Computed values

formula	system	functional	remark	result
NMe3 adsorbed on dried amorphous SiO2, with strained, exposed Si and 1.4 free OH per nm²	intact molecule, surface coverage 0.69 nm^-2	HSE06-D3//r²SCAN+rVV10	the same calculation in r2SCAN+rVV10 missed its lab check; one small patch, and a learned potential made the glass; the surface is metastable, as it has a lower form	adsorption energy (negative if bound) -1.78 eV
Ru(EtCp)2 adsorbed on bare monoclinic HfO2(-111)	intact molecule, surface coverage 0.76 nm^-2	r²SCAN+rVV10	not checked against measurements	adsorption energy (negative if bound) -1.26 eV
InMe3 adsorbed on fluorinated α-Al2O3(0001), with 15.3 bridging F per nm²	intact molecule, surface coverage 0.73 nm^-2	HSE06-D3//r²SCAN+rVV10	not checked against measurements	adsorption energy (negative if bound) -0.57 eV
Br adatom on Cl-terminated Si(100)(2×1), both atoms of each dimer bearing one Cl	coverage of 0.85 nm⁻²	ωB97M-V//r²SCAN+rVV10	not checked against measurements; a bond of the surface opens	adsorption energy (negative if bound) -0.82 eV; adsorption energy (against half a free Br2 molecule) 0.19 eV